DFT results

* Ba₂AgAu₆Ga (space group R3̄m): DFT (r2SCAN) Au–Ga nearest-neighbor distance 2.50 Å, Ag–Au nearest-neighbor distance 2.71 Å, Ba–Au nearest-neighbor distance 3.50 Å
* CdPb₂O₂At₂ (space group C2/m): r2SCAN+rVV10 Cd–O nearest-neighbor distance 2.18 Å, Pb–O nearest-neighbor distance 2.29 Å, Cd–At nearest-neighbor distance 3.15 Å
* NaBaIF₂ (space group P4mm): r2SCAN+rVV10 Na–F nearest-neighbor distance 2.32 Å, Ba–F nearest-neighbor distance 2.56 Å, Na–I nearest-neighbor distance 3.09 Å
* U₂Ni₃CuSi₄ (space group P4̄m2): DFT (r2SCAN) Ni–Si nearest-neighbor distance 2.28 Å, Cu–Si nearest-neighbor distance 2.37 Å, U–Si nearest-neighbor distance 3.05 Å
* AgSn₄ (space group P4/nbm): DFT (r2SCAN) Ag–Sn nearest-neighbor distance 2.92 Å
* SrRh2Cu4 (space group I4/mmm): DFT (r2SCAN) nearest-neighbour Cu–Cu distance 2.48 Å, nearest-neighbour Rh–Rh distance 2.56 Å, Sr–Cu nearest-neighbor distance 2.80 Å
* Ti₆ZnBi (space group P6̄m2): DFT (r2SCAN) nearest-neighbour Ti–Ti distance 2.83 Å, Ti–Bi nearest-neighbor distance 2.92 Å, Ti–Zn nearest-neighbor distance 2.92 Å
* Na₂DyBiS₄ (space group P2/m): DFT (r2SCAN) Dy–S nearest-neighbor distance 2.76 Å, Bi–S nearest-neighbor distance 2.82 Å, Na–S nearest-neighbor distance 2.89 Å
* FeIrAl₂ (space group Fm3̄m): DFT (r2SCAN) Fe–Al nearest-neighbor distance 2.55 Å, Ir–Al nearest-neighbor distance 2.55 Å
* NiRuZnGa (space group Pmmm): DFT (r2SCAN) Ni–Zn nearest-neighbor distance 2.53 Å, Ru–Ga nearest-neighbor distance 2.53 Å
* Ba3Al2F12 (space group Pnnm): DFT (r2SCAN) Al–F nearest-neighbor distance 1.77 Å, Ba–F nearest-neighbor distance 2.59 Å
* Pd₄Pt₂B (space group Fddd): DFT (r2SCAN) Pt–B nearest-neighbor distance 2.04 Å, Pd–B nearest-neighbor distance 2.08 Å
* Co13Pt3 (space group P-6m2): DFT (r2SCAN) nearest-neighbour Co–Co distance 2.42 Å, Co–Pt nearest-neighbor distance 2.56 Å
* La₅Au (space group P4/mmm): DFT (r2SCAN) La–Au nearest-neighbor distance 3.25 Å, nearest-neighbour La–La distance 3.61 Å
* CsK2LaBr6 (space group R3): r2SCAN+rVV10 La–Br nearest-neighbor distance 2.95 Å, K–Br nearest-neighbor distance 3.18 Å, Cs–Br nearest-neighbor distance 3.49 Å
* Ca₂PdZn₄Ga₃ (space group P4̄m2): DFT (r2SCAN) Zn–Ga nearest-neighbor distance 2.46 Å, Pd–Zn nearest-neighbor distance 2.52 Å, Ca–Ga nearest-neighbor distance 3.22 Å